Crystal; Symmetry; Method; Formation enthalpy [eV per atom]
Co2CrIn; Fm-3m; r²SCAN; 0.2
InPdNb2; Pmma; r²SCAN; -0.3
Ga3FrI8; C2/m; r2SCAN+rVV10; -0.7
TiZr3O; Pm-3m; r²SCAN; -1.2
VFe2S4; P-1; r²SCAN; -0.7
Ru2InBa3O9; P-3m1; r²SCAN; -2.1
Hg7Rb2; P-3m1; r²SCAN; -0.2
CaSrAsBr; R3m; r2SCAN+rVV10; -1.8
CuBa3Sb2O9; C2/m; r2SCAN+U; -2.3
Ta2Sb2S7; Imm2; r2SCAN+rVV10; -0.7
Sn5Po6; C2/m; r2SCAN+rVV10; -0.1
Pd8V2Ta; C2/m; r²SCAN; -0.3